DFT results

formula; symmetry; method; result
lutetium tantalum carbide (Lu₆Ta₃C₈); P-31m; DFT (r2SCAN); "ρ 11.82 g/cm³; E_hull (compound itself excluded from the hull) 39 meV atom⁻¹; cohesive energy 7.11 eV atom⁻¹; DOS at the Fermi level 0.23 per eV per atom"
Li2Ru4Ga3; I4/mmm; r2SCAN+rVV10; "ρ 8.44 g/cm³; E_hull (compound itself excluded from the hull) 207 meV atom⁻¹; cohesive energy 4.41 eV atom⁻¹; DOS at the Fermi level 0.67 per eV per atom"
cobalt manganese gold oxide (Co₇MnAu₈O₁₆); C2/m; r2SCAN+U; "ρ 10.70 g/cm³; E_hull (compound itself excluded from the hull) 18 meV atom⁻¹; DOS at the Fermi level 0.02 per eV per atom"
La₃Zn₃Ge₂SbO₁₄; P321; DFT (r2SCAN); "ρ 5.83 g/cm³; E_hull (compound itself excluded from the hull) 3 meV atom⁻¹; cohesive energy 5.32 eV atom⁻¹"
MgTiON; P4/nmm; DFT (r2SCAN); "ρ 4.51 g/cm³; E_hull (compound itself excluded from the hull) 36 meV atom⁻¹; cohesive energy 5.93 eV atom⁻¹; DOS at the Fermi level 0.24 per eV per atom"
Ag₃₂SbO₁₆N₁₅S₈; P1; DFT (r2SCAN); "ρ 6.34 g/cm³; E_hull (compound itself excluded from the hull) 415 meV atom⁻¹; cohesive energy 3.29 eV atom⁻¹"
Sr2PdBON; P4/nmm; r2SCAN+rVV10; "ρ 5.73 g/cm³; cohesive energy 5.39 eV atom⁻¹; DOS at the Fermi level 0.04 per eV per atom"
NaGe₃P₃; P4/m; r2SCAN+rVV10; "ρ 3.08 g/cm³; cohesive energy 3.55 eV atom⁻¹"